Computed values

Task: estimate the DFT (r2SCAN) result for Bi$_{6}$O$_{11}$ [C2, no. 5] (NM calculation).
Answer: volume 15.6 Å³/atom

Q: What does r2SCAN+U+rVV10 give for VBa$_{2}$O$_{4}$ [I4/mmm, no. 139]?
A: The density is 6.17 g/cm³ and the energy above competing phases is -4 meV/atom.

Q: What does DFT (PBEsol) give for RhHfGe [P-62m, no. 189]?
A: The calculated band gap is 0.00 eV.

Q: What does DFT (HSE06) give for FeNiO$_{2}$F [P-1, no. 2] (start: HSE06)?
A: The band gap of the HSE06 run from which G0W0 starts is 3.00 eV.

Q: What does r2SCAN+U give for MnNi$_{3}$Cl$_{8}$ [R-3m, no. 166]?
A: The density is 3.34 g/cm³ and the energy above competing phases is 9 meV/atom.

Q: What does r2SCAN with independent particles and G0W0's gap give for Sr$_{2}$GeP$_{4}$ [I-42d, no. 122] (gap: G0W0, wavelength: 808, thickness: 500)?
A: The spread of the onset of absorption between polarisations is 0.43 eV, the absorption coefficient at 808 nm is 0.61 per μm, the limiting solar efficiency of a film 500 nm thick is 24.2 % and the electronic permittivity by independent particles is 8.44.

Task: estimate the hybrid DFT (HSE06) result for SiB$_{2}$O$_{5}$ [P-6, no. 174].
Answer: calculated least direct gap 7.66 eV

Q: What does DFT (r2SCAN) give for Al$_{2}$ZnCr [I4/mmm, no. 139] (NM calculation)?
A: The energy of formation is -0.04 eV/atom.

Task: estimate the DFT (r2SCAN) result for Pb$_{2}$K$_{2}$Ge$_{2}$O$_{9}$ [Cmcm, no. 63].
Answer: volume 15.6 Å³/atom

Q: What does PBEsol against the same mixture give for Hf$_{3}$MnN$_{3}$ [P4/mmm, no. 123] (compare: mixture)?
A: The energy in PBEsol above the mixture of its competing phases is 15 meV per atom.

Task: estimate the DFT (r2SCAN) result for MgZnTiO4 [Imma].
Answer: volume 10.6 Å³/atom

Task: estimate the hybrid DFT (HSE06) result for BeLiP [Pnma, no. 62].
Answer: energy of formation -0.65 eV/atom